{"formula": "alpha-cristobalite SiO2 (101) surface carrying 4.9 × 10¹⁴ single silanols/cm²", "case": "band of the O-H stretch of OH bonded to Hf and Si (one mode per cell) at the reacting site after the step O-HfCl3* + H2O → O-HfCl2(OH)* + HCl (earlier: HfCl4 binds at O-H and loses Cl as HCl), slab model with a cell area of 1.6 nm²", "xc": "DFT (PBEsol)", "remark": "the product may have lower forms", "average length of the bonds undergoing the stretching vibration [angstrom]": 0.981}